[DFT (r2SCAN)] TiW2 (P-3m1): phonon contribution to the basal-plane electrical resistivity at 300 K = 15.20 uOhm cm, ρph(300 K) along c = 16.20 uOhm cm, λ = 0.449, mean free path of electrons at 300 K = 5.519 nm